First-principles data

* Sn9Si in R3m, +3% biaxial strain in the (0001) plane: HSE06 calculated band gap 0.00 eV